First-principles data

Formula	Space group	Method	Plasma energy ħω_p [eV]	Root-mean-square Fermi velocity [×10⁵ m/s]	ρλ [×10⁻¹⁶ Ω m²]	Smallest principal plasma frequency [eV]	Maximum plasma frequency [eV]	Resistivity–mean free path product along the best axis [×10⁻¹⁶ Ω m²]
orthorhombic Hf1 Pd2	Cmcm	r²SCAN	3.73	4.50	19.4	2.02	4.49	13.2
monoclinic Fe1 Ga2 Y8	C2/m	r²SCAN	1.92	2.16	30.9	1.67	2.12	25.7